Computed values

With r²SCAN, we obtain for Y at an Ti site in a-Ru₅₀Ti₅₀ (site-averaged) (remark: a learned potential made the glass) a Bader charge of Y of 1.38 e, a Bader volume of Y of 13.6 Å³, a magnetic moment of Y of 0 μB and a distance from Y to its nearest atom of 2.68 Å. With r²SCAN, we obtain for an yttrium atom occupying a hafnium lattice site paired with a carbon atom occupying an oxygen lattice site in ordered Hf₀.₅Zr₀.₅O₂ in Pc, No. 7 (polar orthorhombic phase, Hf and Zr in alternate (001) planes, charge -1, on the O site with 2 Hf at 2.12 to 2.24 Å and 2 Zr at 2.15 to 2.26 Å, atom: Y with 7 O at 2.22 to 2.98 Å and 1 C at 2.45 Å, part of the defect) a Bader charge of Y (ground state) of 2.21 e. With r²SCAN, we obtain for a silicon atom occupying an yttrium lattice site paired with a nitrogen atom occupying an oxygen lattice site in cubic Y₂O₃ (charge -2, on the Y site with 6 O at 2.25 to 2.33 Å, atom: Y with 5 O at 2.24 to 2.38 Å, 1 N at 2.40 Å and 1 Si at 2.89 Å, 2.4 Å from the defect) a Bader charge of Y (ground state) of 2.12 e and a change in the Bader charge of Y (from the perfect crystal) of -0.08 e. Calculations on substitutional yttrium in Mo in Im-3m, No. 229 with r²SCAN yield a Bader charge of Y of 1.23 e, a magnetic moment of Y of 0 μB, a relaxation volume of 7.6 Å³ and a shortest Y-Mo distance of 2.81 Å. Calculations on an extra Y atom in amorphous HfO2 (charge +3, mean over cells) with r²SCAN (remark: a learned potential made the glass) yield a Bader charge of Y (at the transition state of migration) of 2.21 e, a net spin moment (at the transition state of migration) of 0.0 μB, a distance from Y to its nearest atom (at the transition state of migration) of 2.08 Å and a strain energy of the glass (at the transition state of migration) of 7.64 eV. Calculations on an yttrium atom occupying an aluminum lattice site in ScAl in Pm-3m, No. 221 with r²SCAN yield a Bader charge of Y of 0.90 e, a magnetic moment of Y of 0.68 μB, a relaxation volume of 22.5 Å³, a shortest Y-Sc distance of 3.02 Å and a shortest Y-Al distance of 3.26 Å. With r²SCAN, we obtain for an Y atom inserted into amorphous TaC (largest-void insertion with ionic relaxation, mean of the per-site values) (remark: a learned potential made the glass) a Bader charge of Y (at the easiest hop's saddle) of 1.61 e, a Bader volume of Y (at the easiest hop's saddle) of 13.8 Å³, a magnetic moment of Y (at the easiest hop's saddle) of 0 μB and a distance from Y to its nearest atom (at the easiest hop's saddle) of 2.32 Å. Calculations on vacancy-mediated migration of yttrium in TiSi₂ in Cmcm, No. 63 (substituting for Ti, with an Ti vacancy partner, cell setting a < c < b) with r²SCAN yield a Bader charge of Y (in the lowest state) of 1.35 e, a magnetic moment of Y (in the lowest state) of 0 μB, a relaxation volume (in the lowest state) of 9.7 Å³, a shortest Y-Si distance (in the lowest state) of 2.67 Å and a shortest Y-Ti distance (in the lowest state) of 3.32 Å.